We ran HISS on a 2D slab of H₂Cd₂O₃ (space group P-3m1) (1L) and found that its EA is 1.83 eV.

We ran DFT-r2SCAN on a (11-20) slab of InGa₄N₂As₃ (space group R3m) (7.4 Å thick film) and found that its EA is 3.84 eV.